Calculated properties

Task: estimate the DD-PBE0 on HSE06 geometries result for Ti on the La site in hexagonal La2O3 [P-3m1, No. 164] (charge 0, spin 1/2, about Cs symmetry, nucleus: O with 1 Ti at 1.98 Å and 3 La at 2.36 to 2.37 Å, 1.98 Å from the atom with the most spin).
Answer: a_iso(¹⁷O) 0.63 MHz, anisotropic ¹⁷O hyperfine coupling constant b (A∥ = a + 2b) -6.07 MHz and net spin within the atom's Voronoi cell 0.036 electrons

Task: estimate the PBEsol on HSE06 geometries result for Cl on C's site next to vanadium (V, which isn't a vacancy) on Si's site in 4H-SiC [P63mc] (4H polytype, charge +2, spin 1, on the quasi-cubic site of C and the quasi-cubic site of Si, about C3v symmetry, nucleus: Si with 4 C at 1.89 to 1.96 Å, 4.37 Å from the atom with the most spin).
Answer: net spin within the atom's Voronoi cell -0.001 electrons

Task: estimate the TASK result for a vacant Si site near the boundary between SiO2 and a Si(111) substrate (site with 4 bonded Si neighbours, 8.0 Å into Si from interface 1) (remark: one site in one model; one charge is only metastable; the same calculation in HSE06 missed its lab check).
Answer: (+2/+1) charge transition level above the Si VBM -0.47 eV and (+1/0) charge transition level above the Si VBM -0.24 eV

Q: What does binary-encounter-Bethe (BEB) theory on G0W0 levels//ωB97X-D3(BJ) give for gaseous GeMe(OH)3 (name: trihydroxy(methyl)germane) (remark: not checked against measurements)?
A: The total electron-impact ionization cross section Q_ion(100 eV) is 11.9 Å², the total electron-impact ionization cross section Q_ion(200 eV) is 9.85 Å², the total electron-impact ionization cross section Q_ion(500 eV) is 5.98 Å² and the total electron-impact ionization cross section Q_ion(1000 eV) is 3.67 Å².

Q: What does PBEsol on HSE06 geometries give for the complex formed by S on the N site and Zr on the Al site in w-AlN (charge -1, spin 1/2, about C1 symmetry, nucleus: S with 3 Al at 2.18 to 2.19 Å and 1 Zr at 2.42 Å, part of the defect, 2.42 Å from the atom with the most spin) (remark: the ground state is unsure; the isotropic part lacks core polarization)?
A: The isotropic hyperfine parameter a for ³³S is -8.33 MHz and the uniaxial hyperfine constant (A∥ − a)/2 of sulfur-33 is -0.29 MHz.

Task: estimate the CCSD(T)//ωB97X-D3(BJ) result for the gas-phase dissociation VCl3(NMe2) → VCl3 + NMe2 (remark: not checked against measurements; some of this molecule's thresholds have a large triples correction; spin-contaminated).
Answer: bond dissociation energy at 0 K 3.03 eV

Q: What does LDA give for Mg-doped antipolar orthorhombic Pbca Hf0.75Zr0.25O2 with 6.25% Mg on the cation sites and 3.12% charge-compensating O vacancies on the O sites (stress-free, Hf23Zr7Mg2O62 SQS supercell, one configuration) (remark: not checked against measurements)?
A: The calculated bandgap energy (counting any defect levels) is 3.83 eV.

Task: estimate the r²SCAN on HSE06 geometries result for Pd on the Al site in alpha-Al2O3 (charge 0, spin 1/2, about C1 symmetry, nucleus: O with 3 Al at 1.82 to 1.96 Å and 1 Pd at 2.14 Å, 2.14 Å from the atom with the most spin) (remark: in a test radical the isotropic part was over 25% off the all-electron value).
Answer: a_iso(¹⁷O) -80.3 MHz and anisotropic ¹⁷O hyperfine coupling constant b (A∥ = a + 2b) -26.1 MHz

Task: estimate the HSE06 on r²SCAN geometries result for a Ga atom (bonded to 6 O; 3.71 Å from the defect) at interstitial H (charge -1; as H on metal; nearest metals In at 1.8 Å, In at 1.9 Å, In at 3.0 Å, In at 3.1 Å and In at 3.1 Å) in amorphous In-Ga oxide (In:Ga = 3:1) (remark: such values missed their lab check; a learned potential made the glass; usually not the lowest form at this charge).
Answer: ⁷¹Ga NMR quadrupolar coupling parameter C_Q -28.1 MHz

Q: What does r²SCAN+rVV10 give for a free-standing (-111) slab of monoclinic (P21/c) Hf0.5Zr0.5O2 with 6 cation layers (2×1 lateral cell, Hf and Zr alternating plane by plane, bare surfaces, 2 La on Hf sites and 1 O vacancy per 88 Å² cell, dopants in the middle layers) (remark: not checked against measurements)?
A: The E_sol (from h-La2O3, releasing m-HfO2) is 1.120 eV per La and the vacuum-level step change abs(ΔE_vac(doped) − ΔE_vac(undoped)) is 0.34 eV.

Q: What does r²SCAN+rVV10 give for HCl/GeO2(110) (rutile, 1.9 molecules nm⁻² adsorbed on the clean surface) (surface unit cell of 1.07 nm²) (remark: from a provisional projection; sensitive to the slab's thickness)?
A: The mean ICOHP per Cl-Ge bond, added Cl with 1 Ge neighbors is -5.70 eV and the average Cl–Ge ICOBI of added Cl atoms coordinated to 1 Ge is 0.70.

Task: estimate the rev-vdW-DF2 result for HCOO(ads) on Rh(111) precovered with cyclopentadienyl (Cp) groups at 1.3 per nm² (1.57 nm² surface supercell) (remark: this method missed its lab check on clean surfaces).
Answer: formation energy E_f with respect to gaseous H2O, CH4 and H2 1.01 eV

Task: estimate the RPBE//rev-vdW-DF2 result for the surface reaction CH3OH_ads → CH2OH_ads + H_ads on Mo(110) with 3.6 × 10¹⁴ cm⁻² of preadsorbed PF3 (1.12 nm² surface supercell) (remark: any barrier to entering the layer is left out).
Answer: ETS − E(gas-phase reactant) 0.44 eV

Task: estimate the r²SCAN result for Li on the Be site in wurtzite BeO (net spin moment: 2 μB for charge +1, 1 μB for charge 0) (remark: one charge would lose its carrier to a band; depends on the cell's size).
Answer: mass-weighted structural difference ΔQ = (Σ mi ΔR_i²)^½ between charge states +1 and 0 0.71 amu^½ Å and maximum ionic displacement between the +1 and 0 charge states 0.17 Å

Q: What does r²SCAN+rVV10 give for a loss peak (mostly the O-H stretch of weakly hydrogen-bonded OH bonded to Si; the lower in wavenumber of 2 such) in the infrared difference spectrum (after less before, reacting groups only, field normal to the surface, 20 cm-1 line width) of the step O-HfI3* + H → O-HfI2* + HI (earlier: HfI4 binds at O-H and loses I as HI) on SiO2(101) (α-cristobalite, 4.9 single silanols/nm²) (1.6 nm² supercell) (remark: such values missed their lab check in r2SCAN+rVV10; the product may have lower forms)?
A: The harmonic vibrational frequency is 3617 1/cm.

Task: estimate the CCSD(T)//ωB97X-D3(BJ) result for the homogeneous gas-phase protolytic reaction between SiBr3OH and H2O producing SiBr2(OH)2 and HBr (remark: the same calculation in ωB97M-V missed its lab check on activation energies; part of the path wasn't followed, so the barrier may be higher; its basis overbinds saddles with such heavy atoms, so the barrier is probably too low).
Answer: ΔH‡ (298 K, singlet path, vs. separated reactants) 60.2 kJ mol⁻¹

Task: estimate the PBEsol on HSE06 geometries result for Pd on the Ga site in monoclinic Ga2O3 (charge -1, spin 1, on the Ga site with 6 O at a mean 2.00 Å, about Cs symmetry, nucleus: O with 2 Ga at 1.80 to 1.89 Å and 1 Pd at 2.16 Å, 2.16 Å from the atom with the most spin, mean of 2 alike).
Answer: a_iso(¹⁷O) -37.4 MHz, anisotropic ¹⁷O hyperfine coupling constant b (A∥ = a + 2b) -9.65 MHz, ¹⁷O CQ 4.56 MHz and net spin within the atom's Voronoi cell 0.121 electrons

Q: What does r²SCAN give for N on O's site in amorphous In-Ga oxide (In:Ga = 1:5) (at an O site originally bonded to Ga at 1.86 Å, Ga at 1.89 Å, In at 2.08 Å) (remark: a learned potential made the glass; not checked against measurements, and a related check on crystals missed; a single hole may be bound too weakly; one site in one model)?
A: The charge-state transition level (0/-) under the CBM is 0.71 eV and the charge-state transition level (0/-) referenced to the VBM is 1.42 eV.

Task: estimate the optB88-vdW//rev-vdW-DF2 result for the reaction Ti(CH3)2Cp2* + H* → Ti(CH3)Cp2* + CH4* on Si-terminated C49-TiSi2(021) (axes a < c < b) (remark: this method puts whole depositions too far uphill).
Answer: energy change of the surface reaction, each species adsorbed on its own -0.08 eV

Q: What does HSE06 on r²SCAN+rVV10 geometries give for V-substituted 2H-WS2 (P63/mmc, 3.12% of W replaced, N_V = 5.7×10²⁰ cm⁻³) (bulk layered material, ordered neutral dopants, lattice constants fixed at pristine r2SCAN+rVV10 values, SOC neglected) (remark: not checked against measurements)?
A: The change in VBM energy due to doping, with the host atom cores as reference is 0.127 eV, the retained spectral weight at the valence band maximum (VBM) is 97 %, the V-projected weight of the valence-band edge is 6.3 %, the conduction-band shift ΔEc relative to the undoped crystal, aligned at the host cores is 0.034 eV, the retained spectral weight at the conduction band minimum (CBM) is 99 % and the fraction of the conduction band edge state on vanadium is 2.7 %.

Q: What does DD-PBE0 on r²SCAN geometries give for an isolated Rh atom dissolved interstitially in a-C:H (H atomic fraction 36%) (charge state q = 0, lowest-energy site per supercell, averaged over supercells) (remark: not checked against measurements; the glass is a bond-switching model; the glass settled further in some cells)?
A: The solution energy relative to an isolated Rh atom is -3.15 eV.

Task: estimate the r²SCAN+rVV10 result for Ba/Nb co-doped orthorhombic Pbcn ZrO2 with 6.25% Ba and 12.5% Nb on the cation sites (stress-free, Zr26Nb4Ba2O64 SQS supercell, one configuration).
Answer: Nb effective coordination number 5.4, average bond length of Nb 1.981 Å, Zr effective coordination number 5.8, average bond length of Zr 2.103 Å, Ba effective coordination number 7.4 and average bond length of Ba 2.580 Å

Q: What does harmonic transition-state theory on optB88-vdW//rev-vdW-DF2 give for the reaction Al(acac)(CH3)2* → Al(CH3)2* + acac* on Al/Cu-terminated θ-CuAl2(101) (acac: acetylacetonate) (remark: the same calculation in rev-vdW-DF2 missed its lab check on barriers; the barrier may be far too high, as the path may not begin at the reactant's lowest pose; DFT didn't follow the whole path)?
A: The 200 °C forward rate constant, log10(k/s⁻¹) is 6.4, the 300 °C forward rate constant, log10(k/s⁻¹) is 7.7, the 400 °C forward rate constant, log10(k/s⁻¹) is 8.7, the log10 of the reverse rate constant in s⁻¹ at 300 °C, per site at unit coverages is 8.2 and the log10 of the reactive sticking coefficient at 300 °C is -1.1.

Q: What does DD-r²SCAN give for the complex formed by a substitutional Se impurity and a substitutional Te impurity in c-Si (net spin moment: 0 μB for charge +2, 1 μB for charge +1) (remark: such values missed their lab check)?
A: The Eem^vert (e⁻ capture, initial q = +2) is 0.42 eV, the E_opt (vertical), electron photoionization to the conduction band from charge +1 is 0.49 eV, the Eem for hole capture at q = +1 (vertical, if radiative) is 0.66 eV and the vertical optical ionization energy, hole to the valence band, initial charge state +2 is 0.73 eV.

Task: estimate the rev-vdW-DF2 result for Ta in place of one Co atom 3.8 Å below the Co/Si-terminated CoSi2(110) surface (remark: this method missed its lab check on pure metals; metastable, as the impurity lies lower away from the site).
Answer: Ta-for-Co substitutional energy E_subst (reference states: pure solid Ta, pure ferromagnetic solid Co) 2.51 eV

Task: estimate the PBEsol ΔSCF on r²SCAN+rVV10 geometries result for a surface O atom (bonded to 4 Zn; 1.6 Å below the adsorbate-free surface's top heavy atom) beside intact adsorbed aniline on fluorinated wurtzite ZnO(10-10), with 11.9 F per nm² (coverage 0.75 per nm²) (remark: its lab check passed, but had no case like this; the surface is metastable, as it has a lower form; a bond of the surface opens).
Answer: BE(O 1s) relative to E_vac of the surface prior to adsorption (single-line experimental calibration) 537.32 eV and ΔEB(O 1s) relative to the substrate line 0.13 eV

Q: What does PBEsol + non-self-consistent spin-orbit coupling on rescaled r²SCAN geometries give for a substrate-free layer, 1.11 nm thick, parallel to the (110) plane of TaC [Fm-3m, No. 225] (7-atomic-layer film with current flowing along [1-10] at 300 K) (remark: not checked against measurements)?
A: The ballistic conductance per unit width at E − EF = -0.2 eV is 8.19 G₀/nm, the ballistic conductance per unit width at E − EF = -0.1 eV is 7.21 G₀/nm, the ballistic conductance per unit width at E − EF = +0.1 eV is 8.16 G₀/nm and the ballistic conductance per unit width at E − EF = +0.2 eV is 8.22 G₀/nm.

Q: What does transition-state theory on r²SCAN+rVV10 with PBEsol's prefactor give for the isolated Cu adatom on Zr(0001) at an A step (square microfacet) (remark: this method missed its lab check on barriers; the slab's magnetism may be an artefact; the prefactor is assumed, and may be tenfold off)?
A: The Γex per path for step descent at 25 °C is 2.1e+06 s⁻¹, the Γex per path for step descent at 100 °C is 3.3e+07 s⁻¹, the Γex per path for step descent at 250 °C is 7.7e+08 s⁻¹ and the Γex per path for step descent at 400 °C is 4.3e+09 s⁻¹.

Task: estimate the LAK on r²SCAN geometries result for an O atom (bonded to 2 In and 2 Zn; 3.59 Å from the defect) at an O vacancy holding one H (charge +1; as H on metal; the missing O was bonded to 1 In and 3 Zn; nearest metals In at 2.0 Å, Zn at 2.1 Å, Zn at 2.3 Å, Zn at 3.1 Å and Zn at 3.2 Å) in amorphous ternary oxide containing indium and zinc in a mole ratio of 1 to 5 (remark: such values missed their lab check; a learned potential made the glass).
Answer: oxygen-17 quadrupolar coupling C_Q 3.48 MHz

Task: estimate the r²SCAN+rVV10//rev-vdW-DF2 result for the reaction 13/2 [Al(N(CH3)2)3]2(g) + 12 Ti(CH3)Cl3(g) → Ti3Al(s) + 12 Al(N(CH3)2)2(CH3)(g) + 9 TiCl4(g) + 15/2 HN(CH3)2(g) + 15/2 CH3NCH2(g) (remark: this method missed its lab check, putting depositions too far uphill).
Answer: reaction free energy ΔG(T = 400 °C, pi = 1 bar for each gas) 4.18 eV

Task: estimate the RPBE on rescaled r²SCAN geometries result for He trapped at a vacancy of Si in Mo3Si [Pm-3n] (He next to 2 Mo and 4 Si, one Mo atom moved from its own site to a site of Si) (remark: not checked against measurements).
Answer: ZPE-uncorrected E_bind(He_i–vacancy) with attraction taken as positive 3.26 eV and energy released when the vacancy captures an interstitial He atom (positive if exothermic, with r²SCAN zero-point correction) 3.27 eV

Q: What does r²SCAN give for Sb substituted at the Ti position in non-crystalline Ru50Ti50 (site-averaged) (remark: a learned potential made the glass)?
A: The atoms-in-molecules (AIM) charge on Sb is -0.18 e, the volume enclosed by the zero-flux surfaces around Sb is 19.0 Å^3, the on-site magnetic moment of Sb is 0 μ_B and the distance from Sb to its nearest neighbor is 2.61 Å.